First-principles data

DD-r2SCAN predicts that beryllium on the aluminum site in alpha-alumina (in its lowest form at each charge) (remark: not checked against measurements) has a (0/1-) thermodynamic transition level above the valence band edge of 2.24 eV, a pressure coefficient of ε(0/-1) − EV of -5 meV/GPa and a rate of change with pressure of EC − ET for the (0/-1) level of 55 meV/GPa.

r2SCAN with HSE06 band edges + a polaron self-interaction correction gives germanium on the titanium site in rhombohedral barium titanate (remark: a charge may not be stable; the host's gap is unsure; the carriers probably lie mostly on the host's atoms) a (1+/0) thermodynamic transition level above the valence band edge of 0.60 eV and a (1+/0) thermodynamic transition level below the conduction band edge of 3.36 eV.

r2SCAN with HSE06 band edges gives silver at an interstitial site in monoclinic hafnium oxide [#14] (remark: a lower state may be missing; less sure for a partly filled d or f shell; the carriers may be the host's own; the host's gap may be too narrow) a (2+/1+) thermodynamic transition level above the valence band edge of 1.61 eV, a (2+/1+) thermodynamic transition level below the conduction band edge of 4.08 eV, a (1+/1-) thermodynamic transition level above the valence band edge of 4.65 eV and a (1+/1-) thermodynamic transition level below the conduction band edge of 1.04 eV.

DD-RSH-CAM predicts that phosphorus on the niobium site in B-niobium pentoxide has a (2+/0) thermodynamic transition level above the valence band edge of 2.28 eV, a (2+/0) thermodynamic transition level below the conduction band edge of 2.69 eV, a (0/2-) thermodynamic transition level above the valence band edge of 4.51 eV and a (0/2-) thermodynamic transition level below the conduction band edge of 0.46 eV.

G₀W₀@r2SCAN + r2SCAN+rVV10 relaxation energies predicts that hafnium on the molybdenum site in α-molybdenum ditelluride (remark: spin-orbit coupling matters here, and is left out; less sure for a partly filled d or f shell; not converged with the cell's size; not checked against measurements) has a (1-/2-) thermodynamic transition level above the valence band edge of 0.62 eV.

DD-RSH-CAM predicts that antimony on the cadmium site in zinc-blende cadmium sulfide [#216] (remark: a charge may not be stable) has a (3+/2+) thermodynamic transition level above the valence band edge of 0.78 eV, a (3+/2+) thermodynamic transition level below the conduction band edge of 1.90 eV, a (2+/1+) thermodynamic transition level above the valence band edge of 0.91 eV and a (2+/1+) thermodynamic transition level below the conduction band edge of 1.77 eV.

DD-RSH-CAM gives vanadium (V, which isn't a vacancy) on Y's site in cubic Y2O3 [Ia-3] (on the 24d site with 6 O neighbours at a mean 2.28 Å) (remark: less sure for a partly filled d or f shell; a charge may not be stable; the carriers may be the host's own; the host's gap may be too wide; this method missed its lab check) a (1-/2-) thermodynamic transition level above the valence band edge of 7.03 eV and a (1-/2-) thermodynamic transition level below the conduction band edge of 0.05 eV.

When Si (Fd-3m) is measured, the defect level above the valence band is 0.39 eV (for Co, acceptor). HSE predicts that cobalt on a lattice site in silicon (in its lowest form at each charge) has a (0/1-) thermodynamic transition level above the valence band edge of 0.56 eV, a pressure coefficient of ε(0/-1) − EV of 4 meV/GPa and a rate of change with pressure of EC − ET for the (0/-1) level of -22 meV/GPa.

DD-RSH-CAM gives interstitial Fe in zinc-blende ZnSe [F-43m] (remark: a lower state may be missing; less sure for a partly filled d or f shell; this method missed its lab check) a (2+/1+) thermodynamic transition level above the valence band edge of 2.14 eV and a (2+/1+) thermodynamic transition level below the conduction band edge of 0.94 eV.

HSE gives Se on W's site in free-standing monolayer WSe2 (2H) under 4% biaxial tension (remark: such values missed their lab check) a (1+/0) thermodynamic transition level above the valence band edge of 0.10 eV, a (1+/0) thermodynamic transition level below the conduction band edge of 1.38 eV, a position of the +1/0 defect transition level relative to E_vac of -5.49 eV, a (0/1-) thermodynamic transition level above the valence band edge of 1.31 eV, a (0/1-) thermodynamic transition level below the conduction band edge of 0.18 eV and a position of the 0/-1 defect transition level relative to E_vac of -4.28 eV.

DD-RSH-CAM + a hydrogenic model with r2SCAN's band mass predicts that boron at an interstitial site in indium antimonide (remark: an unsure finite-size correction; a lower state may be missing; spin-orbit coupling matters here, and is left out; this method missed its lab check) has a (1+/0) thermodynamic transition level above the valence band edge of 0.44 eV and a (1+/0) thermodynamic transition level below the conduction band edge of 0.00 eV.

DD-RSH-CAM gives Ba on Mg's site in MgO [Fm-3m] (remark: the host's gap may be too wide) a (3+/2+) thermodynamic transition level above the valence band edge of 0.64 eV, a (3+/2+) thermodynamic transition level below the conduction band edge of 7.89 eV, a (2+/1+) thermodynamic transition level above the valence band edge of 1.18 eV, a (2+/1+) thermodynamic transition level below the conduction band edge of 7.35 eV, a (1+/0) thermodynamic transition level above the valence band edge of 1.74 eV and a (1+/0) thermodynamic transition level below the conduction band edge of 6.79 eV.

HSE predicts that rhodium on the silicon site in zinc-blende silicon carbide (remark: less sure for a partly filled d or f shell; a lower state may be missing) has a (1+/0) thermodynamic transition level above the valence band edge of 1.69 eV and a (1+/0) thermodynamic transition level below the conduction band edge of 0.54 eV.

HSE06 + a hydrogenic model with r2SCAN's band mass predicts that germanium on the gallium site in gallium antimonide (remark: an unsure finite-size correction; spin-orbit coupling matters here, and is left out; this method missed its lab check) has a (1+/0) thermodynamic transition level above the valence band edge of 0.88 eV and a (1+/0) thermodynamic transition level below the conduction band edge of 0.00 eV.

HSE gives C_S in free-standing monolayer 2H-WS2 (remark: such values missed their lab check) a (0/1-) thermodynamic transition level above the valence band edge of 1.42 eV, a (0/1-) thermodynamic transition level below the conduction band edge of 0.94 eV and a position of the 0/-1 defect transition level relative to E_vac of -4.70 eV.

DD-PBE0 on r2SCAN geometries predicts that amorphous Zn2SiO4 with one added Mo atom (mean over cells' lowest sites) (remark: not checked against measurements; a learned potential made the glass) has a (4+/3+) thermodynamic transition level above the valence band edge of 2.13 eV.

r2SCAN+rVV10 on r2SCAN geometries predicts that amorphous SiO2 with one added Y atom (mean over cells' lowest sites) (remark: not checked against measurements; a learned potential made the glass) has a (1+/0) thermodynamic transition level above the valence band edge of 4.73 eV.

r²SCAN gives Si on Ga's site next to a vacancy of O in InGaZnO4 [P2/m] (with its cations ordered, on the O site with 2 Ga + 2 Zn neighbours at a mean 1.99 Å, net spin 1 μB at charge +2 and 0 μB at charge +1, in a metastable form at charge +2) (remark: one charge is never the lowest (negative U); the pair isn't bound at some charges; this method missed its lab check) a (2+/1+) thermodynamic transition level above the valence band edge of 0.70 eV and a (2+/1+) thermodynamic transition level below the conduction band edge of 1.10 eV.

HSE predicts that a vacancy on the gallium sublattice in gallium arsenide (net spin 1 μB at charge -2 and 0 μB at charge -3) has a (2-/3-) thermodynamic transition level above the valence band edge of 0.72 eV and a (2-/3-) thermodynamic transition level below the conduction band edge of 0.63 eV.

HSE gives nitrogen on the antimony site in aluminum antimonide (remark: spin-orbit coupling matters here, and is left out) a (0/1-) thermodynamic transition level above the valence band edge of 1.32 eV and a (0/1-) thermodynamic transition level below the conduction band edge of 0.44 eV.

r2SCAN with HSE06 band edges predicts that molybdenum on the germanium site in tetragonal ordered Ge0.25Si0.75 [#115] (an ordered alloy) (remark: less sure for a partly filled d or f shell; a charge may not be stable; this method missed its lab check) has a (0/1-) thermodynamic transition level above the valence band edge of 0.90 eV and a (0/1-) thermodynamic transition level below the conduction band edge of 0.02 eV.

HSE predicts that Cu_N defect in a freestanding h-BN monolayer (remark: such values missed their lab check) has a (2+/1+) thermodynamic transition level above the valence band edge of -0.66 eV, a position of the +2/+1 defect transition level relative to E_vac of -7.23 eV, a (1+/0) thermodynamic transition level above the valence band edge of 1.47 eV, a position of the +1/0 defect transition level relative to E_vac of -5.10 eV, a (0/1-) thermodynamic transition level above the valence band edge of 5.10 eV and a position of the 0/-1 defect transition level relative to E_vac of -1.47 eV.

r²SCAN gives Ir on Si's site in alpha-quartz SiO2 [P3221] (in its lowest form at each charge) (remark: not checked against measurements) a (1+/0) thermodynamic transition level above the valence band edge of 1.66 eV, a pressure coefficient of ε(+1/0) − EV of 214 meV/GPa and a rate of change with pressure of EC − ET for the (+1/0) level of -120 meV/GPa.

r2SCAN with HSE06 band edges predicts that palladium at an interstitial site in aluminum arsenide (remark: a lower state may be missing; less sure for a partly filled d or f shell) has a (1+/0) thermodynamic transition level above the valence band edge of 0.35 eV and a (1+/0) thermodynamic transition level below the conduction band edge of 1.74 eV.

DD-RSH-CAM gives Sb on Zn's site in ZnTe [F-43m] (remark: spin-orbit coupling matters here, and is left out) a (1+/0) thermodynamic transition level above the valence band edge of 1.48 eV, a (1+/0) thermodynamic transition level below the conduction band edge of 1.33 eV, a (0/1-) thermodynamic transition level above the valence band edge of 1.94 eV and a (0/1-) thermodynamic transition level below the conduction band edge of 0.87 eV.

r2SCAN+rVV10 with HSE06 band edges predicts that chlorine on the phosphorus site in indium phosphide has a (2+/0) thermodynamic transition level above the valence band edge of 1.24 eV and a (2+/0) thermodynamic transition level below the conduction band edge of 0.18 eV.

HSE predicts that a pair of adjacent Se vacancies in the same plane of a freestanding puckered SnSe monolayer (remark: a charge is only barely stable; such values missed their lab check) has a (1+/0) thermodynamic transition level above the valence band edge of 0.50 eV, a (1+/0) thermodynamic transition level below the conduction band edge of 1.10 eV and a position of the +1/0 defect transition level relative to E_vac of -4.27 eV.

HSE gives interstitial As in Si2CN4 [Aea2] (remark: a lower state may be missing; the host's gap may be too narrow; this method missed its lab check) a (3+/2+) thermodynamic transition level above the valence band edge of 0.75 eV, a (3+/2+) thermodynamic transition level below the conduction band edge of 5.06 eV, a (2+/1+) thermodynamic transition level above the valence band edge of 1.31 eV, a (2+/1+) thermodynamic transition level below the conduction band edge of 4.50 eV, a (1+/0) thermodynamic transition level above the valence band edge of 2.35 eV and a (1+/0) thermodynamic transition level below the conduction band edge of 3.46 eV.

PBEsol on r2SCAN geometries gives amorphous HfSiO4 with one added Mo atom (mean over cells' lowest sites) (remark: not checked against measurements; a learned potential made the glass; charge or spin leaves the guest in some cells) a (1+/0) thermodynamic transition level above the valence band edge of 3.20 eV.

r2SCAN with HSE06 band edges predicts that ruthenium on the hafnium site in tetragonal hafnium silicate [#141] (remark: less sure for a partly filled d or f shell; an unsure finite-size correction; the host's gap may be too narrow) has a (2-/4-) thermodynamic transition level above the valence band edge of 6.00 eV and a (2-/4-) thermodynamic transition level below the conduction band edge of 1.25 eV.

rev-vdW-DF2 predicts that Sn-substitutional C in freestanding ML 1T-SnS2 (remark: one charge is never the lowest in HSE06 (negative U); such values missed their lab check) has a (2+/1+) thermodynamic transition level above the valence band edge of 0.29 eV, a (2+/1+) thermodynamic transition level below the conduction band edge of 1.19 eV, a position of the +2/+1 defect transition level relative to E_vac of -6.65 eV, a (1+/0) thermodynamic transition level above the valence band edge of 0.27 eV, a (1+/0) thermodynamic transition level below the conduction band edge of 1.21 eV and a position of the +1/0 defect transition level relative to E_vac of -6.67 eV.

r²SCAN gives an interstitial Tl in OSG (SiCOH) (a quarter of bridging linkages CH2) (mean over cells' lowest sites) (remark: not checked against measurements; the glass is a bond-switching model) a (1+/0) thermodynamic transition level above the valence band edge of 3.81 eV.